According to r²SCAN+rVV10 with HSE06 band edges, fluorine substituting for selenium in tetragonal MgHgCd<sub>2</sub>Se<sub>4</sub> (magnesium mercury cadmium selenide) in I-42m (in the growth that favours it most) has a defect formation energy at the valence band maximum (q = +1) of 0.87 eV and a defect formation energy at the valence band maximum (q = -1) of 3.61 eV.
According to r²SCAN with HSE06 band edges, Sb on Sn's site in Ag2BeSnS4 in I-4 has a free-to-bound emission linewidth at 300 K (hole capture in charge state 0) of 0.35 eV.
According to DFT-r2SCAN, cubic iridium(IV) oxide in Pa-3 has a Fermi-level density of states g(E<sub>F</sub>) in the presence of SOC of 0.60 per eV per atom and a cohesive energy per atom with spin-orbit coupling (SOC) of 4.92 eV per atom. Measurements on IrO2 (tetragonal, P42/mnm) find a cohesive energy of 4.6736 eV per atom (0 K).
At the DFT-HSE06 level, Mg on Cu's site next to Mg on Cu's site in Cu2O in Pn-3m (remark: the host may rearrange around Mg_Cu–Mg_Cu(0)) shows a net magnetic moment of the defect with charge 0 of 0 μB.